Computed values

MS-PBEl gives the (100) face of tetragonal Ba1 Pd1 Si3 [I4mm, tetragonal] (4.4 Å film) a density of electronic states g(E) within roughly 0.2 eV on either side of the Fermi level of 0.504 states/eV per atom. DFT (LDA) gives Y5Cu4Ga [P4/mmm] a density of electronic states g(E) within roughly 0.2 eV on either side of the Fermi level of 0.644 states/eV per atom. DFT-HSE06 gives the (100) face of tetragonal Ag2 Ba1 Zn2 [I4/mmm, tetragonal] (4.7 Å film) (remark: doubtful) a density of electronic states g(E) within roughly 0.2 eV on either side of the Fermi level of 0.457 states/eV per atom. DFT-HSE06 gives the (110) face of tetragonal Nb5 S2 [I4/mmm, tetragonal] (9.5 Å film) a density of electronic states g(E) within roughly 0.2 eV on either side of the Fermi level of 0.449 states/eV per atom. DFT-HSE06 gives a (100) film of Ti2Al3 (about 8 Å thick ({110} on the underlying cubic axes)) a density of electronic states g(E) within roughly 0.2 eV on either side of the Fermi level of 0.458 states/eV per atom. DFT-HSE06 gives the (010) face of triclinic Cu4 Pt7 [P-1, triclinic] (9.2 Å film) a density of electronic states g(E) within roughly 0.2 eV on either side of the Fermi level of 0.542 states/eV per atom. DFT-HSE06 predicts that the (10-10) face of rhombohedral Al1 Au4 Mg2 Sr1 [R-3m, rhombohedral] (3.9 Å film) has a density of electronic states g(E) within roughly 0.2 eV on either side of the Fermi level of 0.499 states/eV per atom. r2SCAN+rVV10 gives the (010) face of monoclinic Co1 Ni3 Pt2 [Cm, monoclinic] (3.9 Å film) a density of electronic states g(E) within roughly 0.2 eV on either side of the Fermi level of 0.759 states/eV per atom, a spin polarization near the Fermi level of -47.63 % and a largest single-site spin moment (m_max) of 2.224 μ_B. DFT-r2SCAN predicts that the (10-10) face of hexagonal Al3 Ni1 Sc3 Si2 [P-62m, hexagonal] (5.7 Å film) has a density of electronic states g(E) within roughly 0.2 eV on either side of the Fermi level of 0.388 states/eV per atom. HSEsol predicts that the (0001) face of hexagonal Al3 Zn4 [P6₃/m, hexagonal] (4.6 Å film) (remark: doubtful) has a density of electronic states g(E) within roughly 0.2 eV on either side of the Fermi level of 0.379 states/eV per atom. DFT (LDA) gives the (110) surface of Cs2Rh2NiS4 [Fmmm] (5.1 Å film) a density of electronic states g(E) within roughly 0.2 eV on either side of the Fermi level of 0.830 states/eV per atom, a spin polarization near the Fermi level of -3.81 % and a largest single-site spin moment (m_max) of 0.353 μ_B. optPBE-vdW predicts that the (110) surface of Ir4Co5 [I4/mmm] (11.0 Å film) has a density of electronic states g(E) within roughly 0.2 eV on either side of the Fermi level of 1.631 states/eV per atom, a spin polarization near the Fermi level of -29.33 % and a largest single-site spin moment (m_max) of 1.634 μ_B. DFT-PBEsol gives a film, in (100) orientation, of As1 Ti1 Zr1 (about 8 Å thick, with Ta for the outermost Ti) a density of electronic states g(E) within roughly 0.2 eV on either side of the Fermi level of 0.873 states/eV per atom. DFT-PBEsol predicts that the (001) face of orthorhombic Mg3 N3 W1 [Cmcm, orthorhombic] (6.6 Å film) has a density of electronic states g(E) within roughly 0.2 eV on either side of the Fermi level of 0.260 states/eV per atom. DFT-HSE06 gives the (110) face of cubic Al2 Fe1 Mn1 [Fm-3m, cubic] (4.1 Å film) a density of electronic states g(E) within roughly 0.2 eV on either side of the Fermi level of 0.303 states/eV per atom, a spin polarization near the Fermi level of -13.69 % and a largest single-site spin moment (m_max) of 3.837 μ_B. HSEsol gives tetragonal Ba1 Ga2 Ni2 [I4/mmm, tetragonal] a density of electronic states g(E) within roughly 0.2 eV on either side of the Fermi level of 0.482 states/eV per atom.